According to PBEsol+DMFT, a magnesium dopant on a silver site in hexagonal NiAgO2 (P63/mmc) (1 in 8) has a maximum PM-phase persistent d-shell moment of 1.495 μ_B and a maximum equal-time d-shell moment of 1.707 μ_B.
According to PBEsol+DMFT, hexagonal close-packed Ni has a maximum PM-phase persistent d-shell moment of 0.334 μ_B and a maximum equal-time d-shell moment of 1.041 μ_B.
According to PBEsol+DMFT, intermetallic Co3Pd (P63/mmc) has a maximum PM-phase persistent d-shell moment of 1.165 μ_B, a maximum equal-time d-shell moment of 1.737 μ_B and a QP mass enhancement of 3.076.
At the PBEsol+DMFT level, CuGeF6 (P-1) shows a maximum PM-phase persistent d-shell moment of 0.970 μ_B and a maximum equal-time d-shell moment of 0.987 μ_B.
According to PBEsol+DMFT, a neutral vacant vanadium site in intermetallic ZrVMn4 (F-43m) (24-atom cell) has a maximum PM-phase persistent d-shell moment of 1.381 μ_B and a maximum equal-time d-shell moment of 2.479 μ_B.
At the PBEsol+DMFT level, 6H-perovskite Ru2LaBa3O9 shows a maximum PM-phase persistent d-shell moment of 1.303 μ_B and a maximum equal-time d-shell moment of 1.918 μ_B.
At the PBEsol+DMFT level, intermetallic NbVFe2 (P4/mmm) shows a maximum PM-phase persistent d-shell moment of 0.845 μ_B and a maximum equal-time d-shell moment of 1.924 μ_B.
According to PBEsol+DMFT, a manganese dopant on a vanadium site in orthorhombic V2O5 (Pmmn) (25% Mn) has a maximum PM-phase persistent d-shell moment of 1.842 μ_B and a maximum equal-time d-shell moment of 2.350 μ_B.